## ordered NaMo$_3$Se$_{1.5}$S$_{1.5}$ [P2$_1$/m, No. 11]
r2SCAN+rVV10 results
energy of formation: -0.79 eV/atom

## Be3GePN5 [Pna21]
DFT-r2SCAN results
energy of formation: -1.00 eV/atom

## Ba$_2$SnO$_3$ [P2$_1$/c, No. 14]
DFT-r2SCAN results
energy of formation: -2.42 eV/atom

## strontium nitride fluoride [Pnma, No. 62]
DFT-r2SCAN results
energy of formation: -2.04 eV/atom

## Zn$_3$As$_2$Se$_6$ [I-43m, No. 217]
r2SCAN+rVV10 results
energy of formation: -0.48 eV/atom

## CrVS$_3$ [P2$_1$/m, No. 11]
DFT-r2SCAN results
energy of formation: -1.13 eV/atom

## dilithium imide [Pnma, No. 62]
DFT-r2SCAN results
energy of formation: -0.58 eV/atom
expt.: Li2NH (cubic): formation enthalpy = -221 kJ/mol (298 K)

## Cd$_2$NbSbO$_7$ [Ima2, No. 46]
DFT-r2SCAN results
energy of formation: -1.95 eV/atom

## Zr$_2$N$_2$Se [P6$_3$/mmc, No. 194]
DFT-HSE06 results
energy of formation: -1.80 eV/atom

## Ba$_2$Sr$_3$Rh$_9$P$_7$ [P-6, No. 174]
DFT-r2SCAN results
energy of formation: -0.89 eV/atom

## chalcopyrite zinc silicon diarsenide
DFT-r2SCAN results
energy of formation: -0.28 eV/atom
expt.: formation enthalpy = -0.241 eV/atom

## Ge$_2$MoO$_6$ [P2$_1$/c, No. 14]
r2SCAN+U results
energy of formation: -1.92 eV/atom

## NiGaSi [Pnma, No. 62]
DFT-r2SCAN results
energy of formation: -0.30 eV/atom

## Bi$_3$InS$_6$ [Ia-3, No. 206]
r2SCAN+rVV10 results
energy of formation: -0.48 eV/atom

## CoAl3O6 [Cm]
DFT-r2SCAN results
energy of formation: -2.76 eV/atom

## Ti$_6$Ta$_2$Co$_{17}$Al$_7$ [Fm-3m, No. 225]
DFT-r2SCAN results
energy of formation: -0.51 eV/atom

## Nb$_9$Ga$_4$C$_8$ [R-3m, No. 166]
DFT-r2SCAN results
energy of formation: -0.52 eV/atom

## Cs$_2$Ba$_2$Te$_3$ [R-3m, No. 166]
r2SCAN+rVV10 results
energy of formation: -1.65 eV/atom

## K$_6$Ba$_2$Pt$_{15}$ [R-3m, No. 166]
DFT-r2SCAN results
energy of formation: -0.44 eV/atom

## Ba$_2$LaReO$_6$ [C2/m, No. 12]
DFT-r2SCAN results
energy of formation: -2.83 eV/atom

## Ta$_2$W$_4$Mo$_3$ [I4mm, No. 107]
DFT-r2SCAN results
energy of formation: -0.12 eV/atom

## γ-InSe [R3m]
DFT-r2SCAN results
energy of formation: -0.68 eV/atom
expt.: formation enthalpy = -118 kJ/mol, or -0.6115 eV/atom (rhombohedral, 298 K)

## YCu$_3$Ga$_2$Rh$_2$O$_{12}$ [Pn-3, No. 201]
DFT-r2SCAN results
energy of formation: -1.52 eV/atom

## Al7TiTa16O48 [Fmmm]
DFT-r2SCAN results
energy of formation: -3.05 eV/atom

## Na$_2$CrO$_3$ [Cc, No. 9]
DFT-r2SCAN results
energy of formation: -2.02 eV/atom

## disodium ditungstate [P2$_1$/c, No. 14]
DFT-r2SCAN results
energy of formation: -2.29 eV/atom
expt.: Na2W2O7 (Cmce): formation enthalpy = -2485 kJ/mol

## monoclinic zinc diphosphide, non-spin-polarized
DFT-r2SCAN results
energy of formation: -0.33 eV/atom
expt.: ZnP2 (phase not stated): formation enthalpy = -101.7 kJ/mol (298 K, relative to white phosphorus)

## t-tellurium, non-spin-polarized
r2SCAN+rVV10 results
energy of formation: 0.00 eV/atom
expt.: Te (amorphous): formation enthalpy = 2.7 kcal/mol, or 0.117 eV/atom (298 K, amorphous precipitate)

## Rh$_3$Ge [Pm-3m, No. 221]
r2SCAN+rVV10 results
energy of formation: -0.22 eV/atom

## Rb2CaCdF6 [P4/mbm]
DFT-r2SCAN results
energy of formation: -3.22 eV/atom

## Sn$_3$Nb$_5$O$_{15}$ [Cm, No. 8]
DFT-r2SCAN results
energy of formation: -2.45 eV/atom

## LaCd$_{12}$Zn$_3$NTe$_{15}$ [R3m, No. 160]
HSEsol results
energy of formation: -0.56 eV/atom